First-principles data

Q: What does HSE06 on r²SCAN geometries give for an In atom (bonded to 6 O; 2.79 Å from the defect) at interstitial H (charge -1; as a hydroxyl; nearest metals Ga at 2.5 Å, Ga at 2.7 Å, In at 2.8 Å, Ga at 3.2 Å and Zn at 3.2 Å) in amorphous InGaZnO4 (remark: such values missed their lab check, which had only other elements; a learned potential made the glass; it may ionize in a larger cell; metals trap two of the electrons, and in HSE06 such forms are almost never as stable as charge +1; includes a lasting rearrangement of the glass)?
A: The nuclear quadrupole interaction constant C_Q(¹¹⁵In) is -197 MHz.

Q: What does CCSD(T) with measured sublimation enthalpies and rev-vdW-DF2's formation energy of the solid give for the reaction RuH2(PF3)4(g) + 18 AlH3(N(CH3)3)(g) → RuAl6(s) + 12 AlH2F(g) + 18 N(CH3)3(g) + 10 H2(g) + 4 PH3(g)?
A: The heat of reaction at 298 K (ΔH) is 1.29 eV.

Task: estimate the r²SCAN+rVV10 result for the CoSi2/Al0.67Sc0.33N/CoSi2 stack in short circuit ((0001)-oriented wurtzite film, Si-terminated (111) electrodes) (8 cation planes thick, ordered alloy with zigzag chains of the rarer cation, fluorite-type CoSi2 strained to fit the film, abrupt single-domain model, planes counted from the interface that the polarization points away from) (remark: not checked against measurements; an electrode reconstructed).
Answer: local density of states at the Fermi energy in cation plane 7 0.0041 per eV per cation and local density of states at the Fermi energy in cation plane 8 0.038 per eV per cation

Q: What does rev-vdW-DF2 give for Ru-for-Mo substitution in a freestanding 2H-phase MoTe2 monolayer (remark: a lower bound, as the guest's own compounds aren't counted; not checked against measurements)?
A: The neutral defect formation energy under Mo-rich conditions, with μ_Ru referenced to hcp Ru is 1.15 eV and the neutral defect formation energy under Te-rich conditions, with μ_Ru referenced to hcp Ru is 0.62 eV.

Task: estimate the HSE06 result for interstitial H near the interface of Al2O3 on As-terminated In0.5Ga0.5As(001) (1.2 Å into the In0.5Ga0.5As from interface 2, the lower As-terminated (001) face of In0.5Ga0.5As against Al2O3, bonded to 1 As at charge +1, bonded to 1 As at charge -1, Fermi level at the VBM of In0.5Ga0.5As, against H2 molecules) (remark: one site in one model; includes a wider rearrangement of the stack; not checked against measurements).
Answer: defect formation energy E_f for q = -1 0.60 eV

Q: What does RPBE//rev-vdW-DF2 give for the detachment of one carbon atom from a C4* star to form CCC* and C* on Ru(0001) (star-C4: three bare carbon atoms around a fourth)?
A: The activation energy from the adsorbed reactant is 0.72 eV.

Q: What does r2SCAN give for an Au atom occupying a Ga lattice site (Au_Ga) in beta-gallia [C2/m, monoclinic] (charge state +2, at the Ga site coordinated by 6 O at 1.94–2.07 Å) (remark: such values missed their lab check)?
A: The initial-state O 1s core-level shift (CLS, binding-energy scale) from the perfect lattice for one atom in the shell 2.0 Å from the defect center, ranked 3rd of the shell's 3 site classes by decreasing value is 1.79 eV, the initial-state chemical shift of the oxygen 1s binding energy with respect to the defect-free host, averaged over 3 atoms 2.0 Å from the defect centre (2nd of 3 environments at that distance in descending order of value) is 2.01 eV, the oxygen 1s initial-state chemical shift in binding energy, referenced to the perfect host and averaged over the 2 atoms in the highest-valued of 3 distinct sets located 2.0 Å from the centre of the defect is 2.06 eV and the defect-induced change in the 1s binding energy of one oxygen atom 3.4 Å from the center of the defect (initial-state model, relative to the perfect crystal) is 0.79 eV.

Q: What does HSE06 on r²SCAN geometries give for a Ga atom (bonded to 6 O; 3.65 Å from the defect) at an O vacancy (charge 0; the missing O was bonded to 4 In; nearest metals In at 1.7 Å, In at 2.3 Å, In at 2.6 Å, In at 2.7 Å and Ga at 3.4 Å) in amorphous phase of In-Ga-Zn-O with 10:1:1 cation stoichiometry (remark: such values missed their lab check; a learned potential made the glass; it may ionize in a larger cell)?
A: The ⁷¹Ga C_Q is -11.0 MHz.

Q: What does ωB97X-D3(BJ) give for gaseous Ir(OMe)2 (name: dimethoxoiridium) (remark: a ground state's spin is unsure)?
A: The distance between the central Ir atom and a coordinating O atom is 1.800 angstrom and the ∠O–Ir–O is 178 °.

Q: What does LC-ωPBE-D3(BJ)/SMD//B3LYP-D4 with no outer waters and a literature proton hydration energy give for the aqueous-phase deprotonation reaction [Pt(NH3)2(H2O)2]²⁺ → [Pt(NH3)2(OH)(H2O)]⁺ + H⁺ (remark: the same calculation in ωB97M-V/SMD missed its lab check; the method's mean absolute error on like measurements is 4.1 log units)?
A: The pKa value at 25 °C is 4.2.

Q: What does RPBE + defect scattering theory give for Ta on a lattice site (Ta_Al) in Al (aluminum) [Fm-3m, cubic]?
A: The residual resistivity per atomic percent in the dilute limit is 6.72 μΩ cm per at.%.

Task: estimate the r²SCAN+rVV10 result for Hf0.5Zr0.5O2:Ti (Pca2₁, Ti on 9.38% of cation sites) (σ = 0, Zr15Hf14Ti3O64 SQS (one configuration), lowest path found for P reversal of 32 f.u., no constraint on the path) (remark: the saddle is unconfirmed).
Answer: V/N_cation at the transition state 33.43 Å^3 and calculated band-gap energy (at the transition state) 3.75 eV

Task: estimate the ωB97M-V/SMD//B3LYP-D4 result for Si–O bond cleavage in Si(OH)F2-OSiH3 (SiO2 cluster model) by OH⁻ and N(CH3)4⁺ in aqueous solution (associative reaction path, 1 M etchant as a preformed complex, 3 added explicit waters) (remark: this method missed its lab check).
Answer: Gibbs energy change ΔG for forming the prereaction complex from the separated reactants at 25 °C -44.4 kJ mol⁻¹, first transition-state Gibbs energy referenced to infinitely separated reactants (silicon–oxygen bond formation and 2 hydrogen transfers, 25 °C) 10.7 kJ mol⁻¹, relative Gibbs energy of the intermediate adduct (25 °C, separated reactants taken as zero) -62.4 kJ mol⁻¹, ΔG‡(TS2) with respect to the separated reactants for Si–O bond scission at 25 °C -3.2 kJ mol⁻¹ and product-complex free energy at 25 °C, referenced to the free reactants -38.6 kJ mol⁻¹

Q: What does ωB97M-V/C-PCM//B3LYP-D4 give for the splitting of Ge(OGeH3)(OH)2-OGeH3 (GeO2 model cluster) at the Ge–O bond by H2O2 (its O–O bond remaining unbroken) under aqueous conditions (3 additional explicit H₂O, etchant at 1 mol L⁻¹, associative reaction path) (remark: this method missed its lab check)?
A: The Gibbs energy change ΔG for forming the prereaction complex from the separated reactants at 25 °C is 27.6 kJ mol⁻¹, the first transition-state Gibbs energy referenced to infinitely separated reactants (germanium–oxygen bond formation and 3 hydrogen transfers, 25 °C) is 79.8 kJ mol⁻¹, the free energy of intermediate 1 (adduct) at 25 °C with respect to the separated reactants is 30.1 kJ mol⁻¹, the Gibbs free energy of the second intermediate (adduct) relative to the separated reactants at 25 °C is 36.1 kJ mol⁻¹, the ΔG‡(TS2) with respect to the separated reactants for Ge–O bond scission at 25 °C is 41.8 kJ mol⁻¹ and the product-complex free energy at 25 °C, referenced to the free reactants is 41.8 kJ mol⁻¹.

Q: What does r2SCAN give for monoclinic (P21/c) Hf0.5Zr0.5O2 with La on 12.5% of the cation sites and compensating vacancies on 3.12% of the O sites (clamped to the polar phase's (001) plane at 0% biaxial strain, in its own lowest orientation, one quasi-random Hf14Zr14La4O62 cell) (remark: not checked against measurements)?
A: The shortest pseudocubic lattice parameter is 5.125 angstrom, the bpc (apc ≤ bpc ≤ cpc) is 5.308 angstrom and the largest pseudocubic lattice parameter is 5.366 angstrom.

Task: estimate the r2SCAN result for an In atom (neighbours O at 2.01, 2.06, 2.19, 2.20 and 2.40 Å; nearest metal In at 3.17 Å; 3.94 Å from the defect) at an O vacancy holding two H (charge +1; as one H on metal and a hydroxyl; the missing O was bonded to 2 In and 1 Ga; nearest metals Ga at 1.9 Å, In at 2.4 Å, In at 2.5 Å, Zn at 3.2 Å and Zn at 3.7 Å) in amorphous phase of In-Ga-Zn-O with 5:1:6 cation stoichiometry (remark: a learned potential made the glass; this form is never the stable one in HSE06).
Answer: s-orbital spin population in the atom's PAW sphere 0.003 electrons, p-electron spin moment of the atom within its PAW sphere 0.001 electrons and d component of the site-projected spin magnetisation (PAW sphere) 0.000 electrons

Task: estimate the r2SCAN result for the N interstitial at the NiSi2(111)/3C-SiC(111) coincidence interface with both sides Si-terminated (A = 1.13 nm² per solute, coincidence lattice of 9:13 surface meshes, azimuthal rotation 13.9°, SiC strained by 2.9% and 2.9%) (remark: not checked against measurements; an idealized interface, with no sites tried inside the SiC).
Answer: energy of the solute at its most stable segregation site minus that at an interstitial site in bulk NiSi2 -1.96 eV

Task: estimate the HSE06 result for a Ga vacancy (V_Ga) in GaP (gallium(III) phosphide) (energetically preferred configuration in each charge state) (remark: not checked against measurements).
Answer: defect relaxation volume in charge state -2 at EF = E_VBM -10.4 Å^3, relaxation volume in charge state -2 with the Fermi level at the conduction band minimum -4.0 Å^3, slope of defect formation energy vs. (001) biaxial tensile strain, charge state -2, Fermi level at VBM 65 meV/%, strain derivative of the defect formation energy for uniaxial stress along [110] (tensile strain positive), charge state -2, EF at the VBM, minimum over defect orientations 12 meV/% and max. dE_f/dε over orientations (uniaxial stress ∥ [110], tensile ε > 0, q = -2, EF = E_VBM) 52 meV/%

Task: estimate the LAK on r²SCAN geometries result for the nearest metal to an H on metal at an O vacancy holding two H (charge 0) in amorphous phase of In-Ga-Zn-O with 2:1:1 cation stoichiometry (remark: such values missed their lab check; a learned potential made the glass; some sites include a lasting rearrangement of the glass).
Answer: ⁷¹Ga QCC magnitude (C_Q), avg. of 4 sites where the metal is Ga 24.1 MHz, absolute ⁷¹Ga C_Q (lowest of 4 sites where that metal is Ga) 21.0 MHz, max abs(C_Q) of ⁷¹Ga for 4 sites with Ga as that atom 31.9 MHz and 1σ spread in the absolute ⁷¹Ga quadrupole coupling constant C_Q across 4 sites where the atom is Ga 5.3 MHz

Q: What does ωB97M-V//ωB97X-D3(BJ) give for the gas-phase dissociative electron attachment e⁻ + AlMeBr2 → AlBr2⁻ + CH3 (remark: not checked against measurements)?
A: The thermodynamic energy threshold E_thr at 0 K is 1.00 eV.

Q: What does rev-vdW-DF2//PBE0-D3(BJ) give for the gas-phase reaction NHCHCHNH → NHCHCN + H2 (remark: not checked against measurements)?
A: The ΔH_298K of reaction is 69.2 kJ mol⁻¹.

Q: What does r²SCAN-D4/SMD//B3LYP-D4 with 12 explicit outer waters give for the reaction [Ga(NH2OH)(H2O)5]³⁺ ⇌ [Ga(NH2OH)(OH)(H2O)4]²⁺ + H⁺ in aqueous solution (ligand, in any protonation state: hydroxylamine) (remark: the same calculation in ωB97M-V/SMD missed its lab check; the method's mean absolute error on like measurements is 2.6 log units)?
A: The pKa value at 25 °C is -0.6.

Task: estimate the r2SCAN result for an O atom (bonded to 2 In and 1 Ga at 1.81 to 2.23 Å) in amorphous phase of In-Ga-Zn-O with 3:1:1 cation stoichiometry (defect-free, melt-quenched sample 3) (remark: such values missed their lab check; a learned potential made the glass).
Answer: ¹⁷O quadrupole coupling constant (C_Q) 4.93 MHz and ηQ 0.87

Task: estimate the HSE06 on r²SCAN geometries result for an O atom (bonded to 2 Ga and 1 Zn; 3.26 Å from the defect) at an O vacancy holding one H (charge -1; as H on metal; the missing O was bonded to 2 Ga and 2 Zn; nearest metals Ga at 1.1 Å, Ga at 1.7 Å, Zn at 2.5 Å, Ga at 3.2 Å and Zn at 3.4 Å) in amorphous Ga-Zn mixed oxide with a molar Ga-to-Zn ratio of 2:1 (remark: such values missed their lab check; a learned potential made the glass; metals trap two of the electrons, and in HSE06 such forms are almost never as stable as charge +1; includes a lasting rearrangement of the glass).
Answer: ¹⁷O quadrupole coupling constant (C_Q) 6.29 MHz

Q: What does PBEsol ΔSCF on r²SCAN geometries give for S on a lattice site complexed with Te on a lattice site (S_Si–Te_Si) in Si (silicon) (charge 0, atom: Si with 1 S at 2.31 Å and 3 Si at 2.33 to 2.34 Å, 2.3 Å from the defect) (remark: such values missed their lab check; one k-point can split like atoms by about 0.3 eV; the frozen core may make Si's shifts 10 to 20% too large; less sure, as charge may have moved towards the hole)?
A: The ΔBE(Si 2p) vs. defect-free bulk is 0.25 eV.

Q: What does PBEsol ΔSCF on r²SCAN+rVV10 geometries give for a C atom (in C2H5; bonded to 3 H and C) of reacted ZnEt2 (split into C2H5Zn (on Cu) and C2H5 (on Cu)) on bare Cu(111) (coverage 0.67 per nm²) (remark: its lab check passed, but had no case like this; other products may be lower)?
A: The EB(C 1s) (EF = 0, calibrated to one experimental line) is 284.32 eV.

Q: What does rev-vdW-DF2//r²SCAN+rVV10 give for Mo(110) with 10.7 F atoms per nm² coadsorbed with a pre-existing (2×1) half monolayer of O in three-fold hollow sites (surface area of 1.12 nm² per cell) (remark: a rebuilt layer, which a real surface needn't reach; r2SCAN+rVV10 missed its lab check on level shifts)?
A: The work function (WF) is 6.13 eV and the change in work function from the unmodified surface is 0.81 eV.

Q: What does a mean-field microkinetic model on optB88-vdW//rev-vdW-DF2 (worse than guessing on published processes) give for thermal ALD of WSi2 on the Si-terminated (112) face of WSi2 in its tetragonal structure (WCl5 pulse then Si3H8 pulse) (doses: 10 Pa for 2 s then 100 Pa for 10 s, with 5 s purges) (remark: this model missed its lab check; some by-products' volatility is assumed; saturation is unsure, as dense layers rebuild the surface; self-limited growth; the amount may depend on the film's assumed reach)?
A: The net growth per cycle (GPC) of Si at 300 °C is 9.8 atoms/nm², the net growth per cycle (GPC) of W at 300 °C is 4.9 atoms/nm², the net growth per cycle (GPC) of Si at 400 °C is 15 atoms/nm² and the net growth per cycle (GPC) of W at 400 °C is 7.6 atoms/nm².

Q: What does LDA give for B/La co-substituted wurtzite AlN with cation-site fractions of 8.33% B and 8.33% La (fully relaxed, single Al40B4La4N48 SQS, single domain) (remark: not checked against measurements)?
A: The e33 piezoelectric coefficient is 1.80 C m⁻², the e31 piezoelectric coefficient is -0.54 C m⁻², the e15 piezoelectric coefficient is -0.51 C m⁻² and the effective piezoelectric stress coefficient e31,f of a clamped film is -1.23 C m⁻².

Task: estimate the PBEsol ΔSCF on r²SCAN+rVV10 geometries result for a C atom (bonded to 3 H and O; one of 4 alike) of intact adsorbed Hf(OMe)4 on 4H-SiC(0001), with one OH on each top Si atom (coverage 1.02 per nm²) (remark: its lab check passed, but had no case like this; an idealized termination).
Answer: EB(C 1s) (adsorbate-free surface E_vac = 0, calibrated to one experimental line) 290.53 eV and binding energy offset of the carbon 1s photoemission peak from the substrate's own peak 2.67 eV

Task: estimate the r²SCAN+rVV10 result for an N atom (in C10H29N4Ta; bonded to H, 2 C and Ta; donating an H bond to O; one of 2 alike) of reacted Ta(NtBu)(NMe2)3 (turned into C10H29N4Ta (with H2 from the slab, on O)) on (101) face of alpha-cristobalite SiO2 carrying 4.9 hydroxyls per square nanometre as single silanols (adsorbed at a surface density of 0.61 × 10¹⁴ per cm²) (remark: other products may be lower).
Answer: nitrogen–hydrogen bond length 1.05 angstrom, nitrogen–carbon bond length 1.48 angstrom, nitrogen–tantalum bond length 2.27 angstrom, H···O distance of the donated hydrogen bond 1.80 angstrom and vertical position with respect to the top non-H surface atom prior to adsorption 1.5 angstrom

Task: estimate the r²SCAN+rVV10 result for a free-standing (010) film of 6 cation layers cut from polar orthorhombic (Pca21) Hf0.5Zr0.5O2 (polar axis c, Hf and Zr in alternate planes, with 2 H2O taken up on each face per 27 Å² cell) (remark: the same calculation in HSE06 missed its lab check; sensitive to the arrangement of H; the k-mesh can miss a band edge).
Answer: mean bulk-based ionization potential (IP) of the top and bottom surfaces 7.01 eV